First-principles data

compound, symmetry, system, method, remark, result
MnZn2WO6, P1, FM configuration, optPBE-vdW, -, largest spin moment on one atom 4.266 μB
KLuO2, P6_3/mmc, under 10 GPa, OFR2, -, volume 13.7 Å³ per atom
WIr2Co, Amm2, -, r2SCAN, -, bulk modulus 325 GPa
CrPt4Ni3, I4/mmm, -, HSE06, -, magnetic moment 0.90 μB per atom
CsTiI3, P6_3/mmc, "+2% biaxial strain parallel to (10-10), zero out-of-plane strain", LDA, -, magnetic moment 0.28 μB per atom
ZrRu2Sn, Fm-3m, -, optB86b-vdW, -, bulk modulus 206 GPa
Ba2GeS3, C2/c, -, SOGGA, doubtful, refractive index at 193 nm 1.736
MgNbRuAl, F-43m, -, PBEsol, -, electron effective mass 0.30 electron masses
YNbGe, I4/mmm, -, PET-OMat-S (machine-learned potential), -, volume 21.2 Å³ per atom
Hf4NbMoN6, Amm2, -, PET-OMat-S (machine-learned potential), -, shear modulus (Hill average) 147.1 GPa; Young's modulus (Hill average) 374.6 GPa; Poisson's ratio (Hill average) 0.273; longitudinal speed of sound in a polycrystal 6.233 km/s; transverse speed of sound in a polycrystal 3.482 km/s; elastic Debye temperature 515.0 K
Sn3Pb3C4Ge2, Pmm2, -, BEEF-vdW, -, density of states within about 0.4 eV of the Fermi level 0.189 states/eV per atom
Co4NiCu3, R-3m, -, PBEsol+DMFT, -, largest lasting moment of a d shell in the paramagnet 0.925 μB; largest instantaneous moment of a d shell 1.625 μB; mass enhancement of the quasiparticles 2.423